| crystal | symmetry | theory | near-Fermi-level density of states (DOS, window half-width ≈ 0.4 eV) [states/eV per atom] | G$_{VRH}$ [GPa] | isotropic Young's modulus in the Voigt–Reuss–Hill (VRH) scheme [GPa] | elastic stiffness c11 [GPa] | elastic stiffness c12 [GPa] | elastic stiffness c13 [GPa] |
|---|---|---|---|---|---|---|---|---|
| hexagonal WP | P$\bar{6}$m2 | DFT-PBEsol | 0.387 | 150.7 | 378.8 | 391.5 | 147.4 | 188.4 |